DFT results

formula, space group, method, vacuum work function [eV]
Rh3Os2Ti4Li2(001) slab, I4/mmm, r²SCAN+rVV10, 3.01